According to optB86b-vdW, NbLuO4 (space group P-4m2) (remark: doubtful) has a conduction-band effective mass of 0.59 m₀.
According to PBE+D3(BJ), CdSn2ZnO4 (space group P4/nmm) (remark: doubtful) has a conduction-band effective mass of 0.50 m₀.
At the revPBE level, MgGeO3 ilmenite shows a conduction-band effective mass of 0.31 m₀.
At the r²SCAN+D3(BJ)-ATM level, CaCl2 (space group R-3m) (with the lattice vectors of CdCl2) shows a conduction-band effective mass of 0.78 m₀.